Computed values

With DFT (r2SCAN), we obtain for SrMnN2 (P2_1/c) an electron effective mass m* of 1.40 m0.
With r2SCAN+rVV10, we obtain for CuMnTe2 (P-4m2) an electronic density of states at the Fermi level N(EF) of 0.38 per eV per atom.